We ran r²SCAN on LaGa2Si2 in P-3m1 and found that its shortest Ga–Si distance is 2.50 Å and its shortest La–Si distance is 3.14 Å.

When Hf2ZrGa2 in P4/mbm is calculated with r²SCAN, the zz component of the Hf electric-field-gradient tensor in its principal axis system is 7.11 ×10²¹ V/m², the EFG asymmetry (Hf) is 0.71, the Hf quadrupolar coupling constant CQ (absolute value) is 579 MHz, the frequency of the uppermost Hf NQR line is 117 MHz, the zz component of the Zr electric-field-gradient tensor in its principal axis system is 5.26 ×10²¹ V/m² and the EFG asymmetry (Zr) is 0.00.

When RbTl3(SeO4)2 in P-3m1 is calculated with r²SCAN, the shortest Se–O distance is 1.64 Å, the shortest Tl–O distance is 2.45 Å and the shortest Rb–O distance is 2.80 Å.

We ran r²SCAN on LaNiRhSnP in P4/nmm and found that its Ni quadrupolar coupling constant CQ (absolute value) is 4.76 MHz, its frequency of the uppermost Ni NQR line is 2.38 MHz, its zz component of the Rh electric-field-gradient tensor in its principal axis system is -4.36 ×10²¹ V/m², its EFG asymmetry (Rh) is 0.00, its zz component of the Sn electric-field-gradient tensor in its principal axis system is -11.3 ×10²¹ V/m² and its EFG asymmetry (Sn) is 0.00.

When MgZr6Bi in Amm2 is calculated with r²SCAN, the C_abs/V of a small sphere in water (400–700 nm) is 14 μm²/μm³ and the C_abs/V of a small sphere in water (700–1350 nm) is 4.2 μm²/μm³.

When LaFeGe2O7 in P21/c is calculated with r²SCAN+U, the second-order elastic constant C11 is 174 GPa, the second-order elastic constant C12 is 81.7 GPa, the second-order elastic constant C13 is 101 GPa, the second-order elastic constant C22 is 278 GPa, the second-order elastic constant C23 is 102 GPa and the second-order elastic constant C33 is 216 GPa.

We ran r²SCAN+rVV10 shifted to the HSE06 gap on C26H24CoN10O4S4 in P-1 and found that its static refractive index n(0) is 1.89, its electronic part of the relative permittivity (εel) is 3.58, its refractive index at a wavelength of 589 nm is 2.05, its long-wavelength birefringence is 0.456, its Δn at 589 nm is 0.750 and its direct absorption onset at α = 1 μm⁻¹ is 2.19 eV.

We ran HSE06 on Li5PtO4 in P-1 and found that its computed smallest direct gap is 1.51 eV.